r²SCAN+rVV10 gives the (110) surface plane of Y5NiAu4 (P4/mmm, no. 123) (9.9 Å thick film) a vacuum work function of 3.4 eV.
DFT (PBEsol) gives the (0001) surface plane of D024 ZrPt3 (P6_3/mmc, no. 194) (6.9 Å thick film) a vacuum work function of 5.1 eV.
DFT-LDA gives the (111) surface plane of USn3 (Pm-3m, no. 221) (7.9 Å thick film) (remark: not the ground state; doubtful) a vacuum work function of 4.2 eV.
DFT (PBEsol) gives the (010) surface plane of BaPd2Al5 (Immm, no. 71) (7.3 Å thick film) a vacuum work function of 3.6 eV.
BLYP predicts that the (10-10) surface plane of La6RhSn2 (P-62m, no. 189) (14.7 Å thick film) has a vacuum work function of 1.4 eV.
vdW-DF-C09 gives the (100) surface of Hf2Nb3TiC6 (C2/m) (9.5 Å film) a vacuum work function of 3.4 eV.
TASK predicts that the (110) surface plane of Y5PdTe4 (I4/m, no. 87) (13.4 Å thick film) has a vacuum work function of 2.7 eV.
r²SCAN+SOC predicts that the (001) surface plane of Ti3Ta2C4 (C2/m, no. 12) (13.0 Å thick film) has a vacuum work function of 3.8 eV.